Calculated properties

Compound, Symmetry, System, Theory, Theoretical band gap [eV], measured
In3GaSe3S, R3m, -, PBE0, 1.8, -
PbMgSSe, R3m, R3m order with 50% unlike pairs, HSE06, 1.3, -
HfCuF6, R-3m, on the lattice of HfAgF6, TASK, 0.0, -
YTiPt6, P4/mmm, +2.25% shear strain between [110] and [001], HSE06, 0.0, -
HfZr2Pt4Sb4, I-42m, -, HSEsol, 1.3, -
PdSe2, Pnnm, on the lattice of NiSe2, PBEsol, 0.0, unstrained PdSe2 (Pbca): band gap 0.4 eV (thermal gap)
SnGaF5, C2/c, -, SOGGA, 3.6, -
MnP-type VS, -, -1.6% uniaxial strain along [100], SCAN+rVV10, 0.0, -
K2LiScBr6, P4/mcc, -, HSE06, 3.8, -
1T-VS2, P-3m1, at 1.5 GPa, r²SCAN, 0.0, -
Pb2ZrSnO6, Pm, -0.75% biaxial strain in the (001) plane, LDA, 2.3, -
V3Re4Si, Pmmm, -, HSE06, 0.0, -
YFe2GeP, I4mm, -2.4% uniaxial strain along [110], AM05, 0.0, -
CsRbNaAs, P63mc, at 4 GPa, r²SCAN, 1.0, -
NiAg4Al5, P3m1, -, LDA, 0.0, -
CO2, Pa-3, -, HSE06+D3, 8.6, -